Q: What does DFT (r2SCAN) give for orthorhombic NbPt4 [Imma, orthorhombic]?
A: The field gradient Vzz (Nb) is 4.23 ×10²¹ V/m², the field gradient's asymmetry (Nb) is 0.11, the quadrupole coupling size (Nb) is 32.7 MHz and the highest NQR line (Nb) is 5.45 MHz.

Task: estimate the DFT (r2SCAN) result for monoclinic SrHfSi2O7 [C2, monoclinic].
Answer: field gradient Vzz (Sr) 12.9 ×10²¹ V/m², field gradient's asymmetry (Sr) 0.61, quadrupole coupling size (Sr) 94.8 MHz, highest NQR line (Sr) 15.3 MHz, field gradient Vzz (Hf) -15.0 ×10²¹ V/m² and field gradient's asymmetry (Hf) 0.39